{"compound": "Sn3S4Se2", "system": "isolated sheet", "method": "HSE06 hybrid DFT", "remark": "doubtful", "ionization potential (IP) [eV]": 6.64}